DFT results

Compound; Symmetry; Method; Energy separation ΔE to the next valence band [eV]
orthorhombic Ca5Al2As6; Pbam; r2SCAN; 0.00
Ag2HgI4; P-42m; r2SCAN+rVV10; 0.00